Simulation summary

tetragonal Al₅PtIr₄ (P4/mmm, no. 123) / PET-MAD-S 1.6 (machine-learned potential) (remark: doubtful: it relaxed to a cell whose proportions differ from the given one's by over 8%) / shear modulus (Hill average) 85.45 GPa / Young's modulus (Hill average) 223.6 GPa / elastic constant C11 258.2 GPa / elastic constant C12 168.8 GPa / elastic constant C13 158.4 GPa / elastic constant C33 264.2 GPa
trigonal Pt₂HfO₆ (P3̄1m, no. 162) / GGA-PBEsol / shear modulus (Hill average) 94.37 GPa / Young's modulus (Hill average) 248.3 GPa / elastic constant C11 398.2 GPa / elastic constant C12 201.9 GPa / elastic constant C13 186.1 GPa
tetragonal RbCsGeF₄Br₂ (I4̄m2, no. 119) / SevenNet-0 (machine-learned potential) / shear modulus (Hill average) 2.14 GPa / Young's modulus (Hill average) 6.08 GPa / highest zone-centre vibration of the computed cell 534.0 cm⁻¹ / energy of mixing from Rb2GeF4Br2 and Cs2GeF4Br2 in the I4/mmm structure 3.885 meV/atom / Poisson's ratio (Hill average) 0.423 / longitudinal speed of sound in a polycrystal 2.145 km/s
orthorhombic AlNa₂I₃ (Immm, no. 71) / PET-MAD-S 1.6 (machine-learned potential) / shear modulus (Hill average) 8.14 GPa / Young's modulus (Hill average) 21.28 GPa / Poisson's ratio (Hill average) 0.307 / longitudinal speed of sound in a polycrystal 2.825 km/s / transverse speed of sound in a polycrystal 1.491 km/s / elastic Debye temperature 152.8 K
cubic InAuScLi (F4̄3m, no. 216) / GGA-PBEsol / shear modulus (Hill average) 53.28 GPa / Young's modulus (Hill average) 134.2 GPa / elastic constant C11 128.2 GPa / elastic constant C12 75.61 GPa / elastic constant C44 85.17 GPa
hexagonal Ta₂Pb₄O₉ (P6₃/m, no. 176) / MACE-MPA-0 (machine-learned potential) / shear modulus (Hill average) 24.40 GPa / Young's modulus (Hill average) 67.00 GPa / elastic constant C11 139.7 GPa / elastic constant C12 93.85 GPa / elastic constant C13 62.07 GPa / elastic constant C33 101.0 GPa
tetragonal BiAl₂Sc₂Sb (I4mm, no. 107) / PET-OMat-S (machine-learned potential) / shear modulus (Hill average) 16.80 GPa / Young's modulus (Hill average) 46.07 GPa / elastic constant C11 98.81 GPa / elastic constant C12 38.60 GPa / elastic constant C13 45.50 GPa / elastic constant C33 79.76 GPa
hexagonal ordered Sc₂In₀.₅Al₀.₅ (P6̄m2, no. 187) / PET-MAD-S 1.6 (machine-learned potential) / shear modulus (Hill average) 44.01 GPa / Young's modulus (Hill average) 108.0 GPa / elastic constant C11 132.3 GPa / elastic constant C12 48.60 GPa / elastic constant C13 26.47 GPa / elastic constant C33 128.1 GPa
Y2CuAgC (P4/mmm) / MACE-MPA-0 (machine-learned potential) / shear modulus (Hill average) 36.21 GPa / Young's modulus (Hill average) 93.66 GPa / elastic constant C11 133.5 GPa / elastic constant C12 41.07 GPa / elastic constant C13 43.07 GPa / elastic constant C33 160.6 GPa
trigonal ZnLiNaTe₂ (P3m1, no. 156) / SevenNet-l3i5 (machine-learned potential) / shear modulus (Hill average) 10.14 GPa / Young's modulus (Hill average) 26.76 GPa / elastic constant C11 48.27 GPa / elastic constant C12 22.50 GPa / elastic constant C13 11.99 GPa / elastic constant C33 37.16 GPa
orthorhombic RhCa₂Si (Amm2, no. 38) / PET-OMAD-S (machine-learned potential) / shear modulus (Hill average) 20.66 GPa / Young's modulus (Hill average) 54.51 GPa / Poisson's ratio (Hill average) 0.319 / longitudinal speed of sound in a polycrystal 4.535 km/s / transverse speed of sound in a polycrystal 2.337 km/s / elastic Debye temperature 273.3 K
monoclinic VNO (P2₁/c, no. 14) / PET-OMAD-S (machine-learned potential) / shear modulus (Hill average) 119.1 GPa / Young's modulus (Hill average) 307.9 GPa / Poisson's ratio (Hill average) 0.292 / longitudinal speed of sound in a polycrystal 8.914 km/s / transverse speed of sound in a polycrystal 4.827 km/s / elastic Debye temperature 777.9 K
trigonal Au₃FrS₂ (P3̄m1, no. 164) / PET-MAD-S 1.6 (machine-learned potential) / shear modulus (Hill average) 5.44 GPa / Young's modulus (Hill average) 13.96 GPa / elastic constant C11 23.60 GPa / elastic constant C12 10.87 GPa / elastic constant C13 7.11 GPa / elastic constant C33 10.42 GPa
BaFeAsO6 (P312) / MACE-MPA-0 (machine-learned potential) (remark: not the ground state) / shear modulus (Hill average) 34.42 GPa / Young's modulus (Hill average) 89.52 GPa / elastic constant C11 128.9 GPa / elastic constant C12 48.11 GPa / elastic constant C13 49.15 GPa / elastic constant C33 122.6 GPa
tetragonal AlAgZr₂ (P4/mmm, no. 123) / EAM (force field) / shear modulus (Hill average) 20.66 GPa / Young's modulus (Hill average) 57.89 GPa / elastic constant C11 152.9 GPa / elastic constant C12 66.63 GPa / elastic constant C13 87.98 GPa / elastic constant C33 101.2 GPa
tetragonal ZnCo₃ (P4/mmm, no. 123) / MACE-MPA-0 (machine-learned potential) / shear modulus (Hill average) 84.17 GPa / Young's modulus (Hill average) 216.8 GPa / elastic constant C11 277.2 GPa / elastic constant C12 71.15 GPa / elastic constant C13 149.2 GPa / elastic constant C33 247.5 GPa